Simulation summary

GaSe2 (Pnnm), (130) surface by r²SCAN+rVV10 → WF 5.7 eV
half-Heusler LiAlGe (110) surface by r²SCAN → WF 3.8 eV
Zr<sub>8</sub>Tc (12-32) surface (#148) by r²SCAN → WF 3.3 eV
anti-ThCr2Si2-type La<sub>2</sub>BiO<sub>2</sub> (101) surface by r²SCAN+rVV10 → WF 3.6 eV
SmNi2B2C (I4/mmm), (112) surface, no spin by r²SCAN → WF 3.9 eV
Dy3PbB (Pm-3m), (110) surface by GGA-PBEsol → WF 2.5 eV
SiBAs (010) surface (#44) by r²SCAN → WF 4.9 eV
Ti<sub>4</sub>N<sub>5</sub> (130) surface (#87) by r²SCAN → WF 3.7 eV
ErMg<sub>2</sub>Hg<sub>3</sub> (0001) surface (#164) by LDA → WF 3.9 eV
CoRhP (110) surface (#216), non-spin-polarized by r²SCAN → WF 4.7 eV
Sc3Zn2Al6Ge (Pmmm), (113) surface by GGA-PBEsol → WF 4.2 eV
ErHg<sub>2</sub> (11-22) surface (#191) by r²SCAN → WF 3.7 eV